Computed values

Crystal; Space group; Case; Theory; Remark; Result
cleavage of the Ge–Ge bond in the Ge cluster model Ge(OH)3-GeH3 by aqueous HF2⁻; -; 3 added explicit waters, c(etchant) = 1 mol/L, along the associative path; LC-ωPBE-D3(BJ)/SMD//B3LYP-D4; "this method missed its lab check; ωB97M-V's barriers for Ge and SiGe are far above those from measured etch rates"; "Gibbs energy barrier at 25 °C (largest rise from the reactants or any minimum reached first) 156.8 kJ/mol; log10 of the Eyring rate per bond in s⁻¹ (25 °C, 1 mol/L of etchant) -14.7"
formation of adsorbed 1,3-cyclohexadiene and H* from cyclo[CH2CH2CH2CHCHCH]* on Ru(0001); -; chd: 1,3-cyclohexadiene; harmonic transition-state theory on RPBE//rev-vdW-DF2; -; "log10 of the forward rate constant in s⁻¹ (200 °C) 7.8; log10 of the forward rate constant in s⁻¹ (300 °C) 8.7; log10 of the forward rate constant in s⁻¹ (400 °C) 9.4; log10 of the backward rate constant in s⁻¹ (300 °C, per site at unit coverages) 7.2"
TiSi2; Fddd; C54 structure, axes b < a < c, in compression along [010], other stresses relaxed; RPBE; -; "true compressive stress (at 0.8% compressive strain) 2.32 GPa; true compressive stress (at 2% compressive strain) 6.07 GPa; true compressive stress (at 4% compressive strain) 12.9 GPa; true compressive stress (at 6% compressive strain) 20.5 GPa; true compressive stress (at 8% compressive strain) 28.4 GPa; true compressive stress (at 10% compressive strain) 36.3 GPa"
a-InGaZnO (In:Ga:Zn = 2:3:1); -; "Ga atom (neighbours O at 1.96, 1.97, 2.00 and 2.04 Å; H at 1.63 and 1.78 Å; nearest metal Ga at 2.93 Å; 1.63 Å from the defect) at an O vacancy holding two H (charge 0; as two H on metals; the missing O was bonded to 1 In and 2 Ga; nearest metals Ga at 1.8 Å, In at 2.1 Å, Ga at 2.5 Å, Zn at 3.3 Å and Ga at 3.4 Å)"; r²SCAN; "such values missed their lab check; a learned potential made the glass"; "quadrupole coupling C_Q of ⁷¹Ga -15.2 MHz; field-gradient asymmetry η 0.66"
the reaction CCC* → C2* + C* on Mo(111); -; -; harmonic transition-state theory on RPBE//rev-vdW-DF2; -; "log10 of the forward rate constant in s⁻¹ (200 °C) 6.3; log10 of the forward rate constant in s⁻¹ (300 °C) 7.4; log10 of the forward rate constant in s⁻¹ (400 °C) 8.2; log10 of the backward rate constant in s⁻¹ (300 °C, per site at unit coverages) -2.0"
a-Si3N4 with 4.3 NH2/nm² and 4.3 NH/nm²; -; etch step (*N)2(*NH)Si(NH2) + HF(g) + HF(g) → (*N)(*NH)SiF(NH2) + *NH + HF(g) (HF breaking the Si-N back bond (to *N), with a second HF as the proton's relay), surface Si with pre-reaction bonds to N of 1.71, 1.71, 1.81 and 1.85 Å, of which the 1.81 Å one breaks, lateral cell area 1.16 nm²; rev-vdW-DF2//r²SCAN+rVV10; "r2SCAN+rVV10 missed its lab check on barriers; a higher saddle may lie on the way; a lower adsorbed state, with the proton already passed, may exist; a proton is already shared or passed in the adsorbed state; its edge-sharing tetrahedra may be unusually reactive; one patch of a glass that a learned potential made; one site of one small amorphous model; the surface is metastable, as it has a lower form"; activation barrier (from the adsorbed state) 1.51 eV
gas-phase CH3OH activation by W(CO)5 through oxidative addition to yield WH(CH3O)(CO)5; -; -; PW6B95-D3(BJ)//ωB97X-D3(BJ); the same calculation in ωB97M-V missed its lab check on activation energies; activation enthalpy at 298 K (from separated reactants, singlet path) 78.7 kJ/mol
La-doped monoclinic Hf0.5Zr0.5O2 (P21/c) with La on 6.25% of cation sites and charge-compensating vacancies on 1.56% of O sites; -; in-plane lattice fixed to the polar phase's (111) plane at 0% biaxial strain, most stable orientation of this phase, one Hf15Zr15La2O63 special quasirandom structure; r²SCAN+rVV10; the monoclinic phase is strongly distorted; "volume per cation site 33.32 Å³; mean in-plane stress (positive if tensile) -7.7 GPa"
SiO2; P3121; α-quartz structure, in biaxial tension in (11-20), equal strains in the plane, free along its normal; r²SCAN; -; "strain energy (at 6.5% biaxial strain) 37.8 meV/atom; strain energy (at 7% biaxial strain) 45.2 meV/atom; strain energy (at 8% biaxial strain) 62.6 meV/atom; strain energy (at 10% biaxial strain) 108.1 meV/atom; strain energy (at 12% biaxial strain) 167.1 meV/atom; strain energy (at 14% biaxial strain) 239.5 meV/atom"
gas-phase dissociation SiBr(NMe2)2⁺ → SiBr(NMe2) + NMe2⁺; -; -; ωB97M-V//ωB97X-D3(BJ); "not checked against measurements; a ground state's spin is unsure; the ion is taken intact, though it has a lower isomer"; dissociation energy at 0 K 4.96 eV
acid ionization of [Ru(H2O)6]³⁺ in water to H⁺ and the conjugate base [Ru(OH)(H2O)5]²⁺; -; -; PBE0-D3(BJ)/SMD//B3LYP-D4 with 12 explicit outer waters; "the same calculation in ωB97M-V/SMD missed its lab check; the method's mean absolute error on like measurements is 2.2 log units"; pKa at 25 °C -1.1
V_O–H complex near the a-HfO2/a-InGaZn4O7 interface; -; distance from interface 1 into the amorphous InGaZn4O7: 1.8 Å; HSE06; "one site in one model; the passivant doesn't stay bonded at the defect; this method missed its lab check"; isotropic In-115 hyperfine coupling of the atom with the most spin (charge state +2) 4832.0 MHz